Calculated properties

compound	symmetry	measured	method	formation energy [eV/atom]
TaCsN2Br6	R3m	-	r2SCAN+rVV10	-1.09
Na3InBr6	P-31c	-	r2SCAN+rVV10	-1.47
monoclinic Sc2O3	-	Sc2O3 (C-type (bcc), Ia-3): formation enthalpy = -3.957 eV/atom (298.15 K)	HSE06	-3.66
LaK6Sb3	C2/m	-	r2SCAN	-0.72
PtLiAs	Cmcm	-	r2SCAN	-0.61
VCuCs2Cl6	P-3m1	-	r2SCAN+U+rVV10	-1.71
MnCuK2F6	I4/mmm	-	r2SCAN+U	-2.72
NiK2Te2	Immm	-	PBE	-0.66
TcTi	Pm-3m	-	r2SCAN	-0.53
LaCl2F	C2/c	-	r2SCAN	-3.35
BaZrB2O6	P-31c	-	r2SCAN	-3.17
O3-TiNaO2	-	-	PBE	-2.44